crystal  space group  case  method  remark  result
Co  -  thin film exposing the (111) face, ≈10 Å thick, Co → Pd substitution at the outermost Co sites  DFT (PBEsol)  -  work function 5.11 eV
InAlO3  R32  -  DFT (PBEsol)  -  shear modulus (Hill average) 90.11 GPa; Young's modulus (Hill average) 235.2 GPa; elastic constant C11 355.2 GPa; elastic constant C12 169.9 GPa; elastic constant C13 121.3 GPa; elastic constant C33 293.7 GPa
HfTiZr2O8  I-42m  neutral O interstitial, 24-atom cell, from the pure elements  DFT (PBE)  doubtful: it includes the strain energy of another functional's geometry  formation energy 2.25 eV
ScInGa2O6  P-3m1  neutral Ga vacancy, 30-atom cell, from the pure elements  MACE-MPA-0 (machine-learned potential)  -  formation energy 8.72 eV
In2GaAlO6  P-6m2  neutral Al-on-In antisite, 30-atom cell, from the pure elements  WC  doubtful: it includes the strain energy of another functional's geometry  formation energy -2.55 eV
InGaAsSb  R3m  (11-20) face, 8.8-Å-thick slab  DFT (PBE)  -  mean distance to the nearest neighbour 2.578 Å; distance between the film's outermost nuclei 7.203 Å; shortest distance between two atoms 2.465 Å
SiSn  Imm2  (100) surface, 8.4 Å film, hydrogen-capped  revPBE+D3(BJ)  doubtful: it includes the strain energy of another functional's geometry  surface energy relative to the bulk and H2 molecules 0.455 J/m²
TiSi  Cmmm  (0 1 0) face, 4.1-Å-thick slab  LDA (VWN)  doubtful: it includes the strain energy of another functional's geometry  surface energy 1.39 J/m²